r2SCAN+rVV10 predicts that a T-phase (P4mm) BaTiO3 (001) layer between two grounded Pd (001) contacts (16 cation planes thick, ending in TiO2 below and BaO above, fcc Pd strained to fit the film, abrupt single-domain model, polarized toward the top interface) (remark: the same calculation in HSE06 missed its lab check) has a Φn (P pointing away from the interface) of 0.56 eV, an electron SBH at the interface on the head side of the polarization vector of 0.73 eV, a Φp (P pointing away from the interface) of 1.67 eV and a depth of the valence-band maximum below the electrode Fermi level (P toward the interface) of 1.50 eV. HSE06 (partly with r2SCAN force constants) + T-matrix and Boltzmann transport predicts that a Be substitutional on Si (BeSi) in zincblende Ge0.5Si0.5 (space group F-43m) (ordered approximant, net defect charge -2 e, 1×10²⁶ defects/m³, e-ph scattering omitted) (remark: the same calculation in r2SCAN missed its lab check on dopants that give free carriers; the change in the bonds probably reaches beyond the atoms calculated; the real, disordered material conducts heat much less well) has a 200 K lattice thermal conductivity of 145 W m⁻¹ K⁻¹, a 400 K lattice thermal conductivity of 78.5 W m⁻¹ K⁻¹ and a 600 K lattice thermal conductivity of 54.2 W m⁻¹ K⁻¹. r²SCAN predicts that fluorine substituting for oxygen in amorphous In2O3 (charge state +1, F⁻ ion bound to In (2.19 Å), In (2.26 Å) and In (2.37 Å)) (remark: a learned potential made the glass) has a highest local vibrational mode frequency of the defect (harmonic, frozen host) of 322 cm^-1 and a Bader charge on that F atom of -0.79 e. r2SCAN + a Boltzmann size-effect model gives TiPt8 (space group I4/mmm) ((111) single crystal, in-plane transport perpendicular to [10-1], fully diffuse surface scattering (p = 0)) (remark: not checked against measurements; its bulk resistivity comes from a calculation that missed its lab check) a 295 K resistivity of a 5 nm-thick film of 21.8 uOhm cm, a 295 K resistivity of a 10 nm-thick film of 17.2 uOhm cm and a 295 K resistivity of a 20 nm-thick film of 14.8 uOhm cm. ωB97M-V/SMD//B3LYP-D4 with no outer waters predicts that the neutral complex [PtCl3(OH)(H2O)2] in water (six-coordinate octahedral, total spin 0) has a lowest Pt–Cl Wiberg bond index of 0.47, a highest platinum–chlorine Wiberg bond order of 0.64, a Pt-OH bond order (Wiberg) of 0.64 and a Pt–OH2 Wiberg bond index of 0.27. scalar-relativistic r2SCAN predicts that the Si–Ir pair (neutral atoms, isolated) (sign convention: + for a positive Ir end, state: lowest found) has a dipole moment at a separation of 2 Å of -0.19 D. r2SCAN+rVV10 gives a free-standing (110) film of 6 cation layers cut from tetragonal (P42/nmc) HfO2 (indexed on a 3.6 × 3.6 × 5.2 Å cell, with 4 H2O taken up on each face per 26 Å² cell) (remark: not checked against measurements; some molecules are loosely bound and turn easily; sensitive to the arrangement of H) an abs(E_vac(top face) − E_vac(bottom face)) of 0.01 eV. PBE0-D3(BJ) on r2SCAN+rVV10 geometries predicts that the reaction Si-O + H2O → Si-OH + H-O of one molecule with one Si-O bond in OSG network (SiCOH) of composition Si22C22O33H66 with as many CH3 groups as silicon atoms (single site chosen for a low-energy transition state: bond length 1.62 Å, Si under attack with 3 O and 1 C neighbors, departing O with 2 Si neighbors and a bond angle of 152°) (remark: not checked against measurements; the glass is a bond-switching model) has an insertion energy of the intact molecule from the gas phase to a site beside the bond in the empty glass of -0.14 eV. ωB97X-D3(BJ) predicts that the gas-phase oxidative addition Ir(CH2CHCH2)(CO)3 + Si2H6 → Ir(CH2CHCH2)(SiH3)2(CO)3 has a Hirshfeld stockholder charge of the first reactant's iridium atom of 0.07 e, a d(Si–Si) of the reacting bond in the second reactant of 2.33 Å, a bond order (Mayer) of the second reactant's Si-Si bond involved in the reaction of 0.95 and a second reactant's Hirshfeld charge on the reaction-site silicon atom of 0.2 e. r2SCAN+rVV10 gives the reaction Si-CH3 + NH3 → Si-NH2 + CH4 of one molecule with one Si-CH3 bond in organosilicate glass (SiCOH) with CH3/Si = 2/3 (Si27C18O45H54 model) (at one 1.83 Å bond picked for a low transition state, with the attacked Si bonded to 3 O and 1 C, and the leaving C to 3 H and 1 Si at angles of 110°, 110° and 113° to the bond, before the molecule comes) (remark: the glass is a bond-switching model) a QTAIM charge of the attacked Si center of 3.16 e and a net Bader charge on the departing C of -0.77 e. GGA-PBEsol gives t-phase HfO2 (P42/nmc) with 6.25% Sr (cation-site basis) and 3.12% compensating O vacancies (O-site basis) (on a (001) polar-phase template at 0% epitaxial strain, in its own energetically favored orientation, one Hf30Sr2O62 quasirandom configuration) (remark: not checked against measurements; the tetragonal cell is distorted, and is tetragonal only on average) an ε∞ (mean) of 5.01. rev-vdW-DF2 gives HCl on Rh(111) with 4.0 preadsorbed Cl atoms per nm² (cell cross-section 1.01 nm^2) (remark: an adsorbed state may be short-lived) a q_ads (Bader) of 0.06 e, a work function change upon adsorption, ΔΦ of -0.21 eV and a highest harmonic vibrational frequency of the adsorbate of 2636 cm^-1.